[GGA-PBE] Ti5S8 (space group C2/m), +2.4% biaxial strain in the (001) plane, other dimensions held: electronic density of states near the Fermi level (within about 0.4 eV) = 0.640 states/eV per atom, total energy per atom referenced to zero strain = 10.87 meV/atom, direction-averaged in-plane stress σip (positive for tension) = 3.509 GPa
[GGA-PBE] Ge3Si2C7 (space group Cm), biaxial ε∥ = -1.2%, (100) plane: electronic density of states near the Fermi level (within about 0.4 eV) = 0.165 states/eV per atom, total energy per atom referenced to zero strain = 3.853 meV/atom, direction-averaged in-plane stress σip (positive for tension) = -4.623 GPa
[GGA-PBEsol] Zr2Fe3Ga (space group P6_3/mmc): electronic density of states near the Fermi level (within about 0.4 eV) = 0.710 states/eV per atom, electron spin polarization in an energy window around EF = 2.78 %, maximum local spin moment = 1.485 Bohr magnetons
[r²SCAN] TiTaW2Co12 (space group Amm2), biaxial ε∥ = +1.5%, (001) plane: electronic density of states near the Fermi level (within about 0.4 eV) = 0.798 states/eV per atom
[DFT-LDA] CoNi2Al3 (space group P4/mmm), biaxial ε∥ = +2%, (001) plane: electronic density of states near the Fermi level (within about 0.4 eV) = 0.495 states/eV per atom, electron spin polarization in an energy window around EF = 2.24 %, maximum local spin moment = 0.208 Bohr magnetons, total energy per atom referenced to zero strain = 5.322 meV/atom, direction-averaged in-plane stress σip (positive for tension) = 3.957 GPa
[r2SCAN+SOC] PdS2 (palladium disulfide) (space group Pa-3), keeping the PdSe2 lattice: electronic density of states near the Fermi level (within about 0.4 eV) = 0.604 states/eV per atom
[vdW-DF] FePtNi2 (space group Pmm2): electronic density of states near the Fermi level (within about 0.4 eV) = 0.967 states/eV per atom, electron spin polarization in an energy window around EF = -57.28 %, maximum local spin moment = 3.186 Bohr magnetons
[DFT-LDA] Pb5Ge11 (space group P3m1), keeping the Sn5Ge11 lattice: electronic density of states near the Fermi level (within about 0.4 eV) = 0.152 states/eV per atom
[SCAN] Ta6NbC7 (space group R-3m), biaxial ε∥ = +2%, (0001) plane: electronic density of states near the Fermi level (within about 0.4 eV) = 0.310 states/eV per atom, total energy per atom referenced to zero strain = 17.31 meV/atom, direction-averaged in-plane stress σip (positive for tension) = 12.34 GPa
[GGA-PBE] NiFe7B4 (space group Cmm2): electronic density of states near the Fermi level (within about 0.4 eV) = 0.787 states/eV per atom, electron spin polarization in an energy window around EF = -11.62 %, maximum local spin moment = 1.925 Bohr magnetons
[GGA-PBEsol] Ba2La2MnO6 (space group I4/mmm), -1% uniaxial strain along [110] (remark: doubtful): electronic density of states near the Fermi level (within about 0.4 eV) = 0.203 states/eV per atom, electron spin polarization in an energy window around EF = -37.01 %
[GGA-PBEsol] TaNbMo2Ni12 (space group Pmm2), biaxial ε∥ = -1.5%, (001) plane: electronic density of states near the Fermi level (within about 0.4 eV) = 0.661 states/eV per atom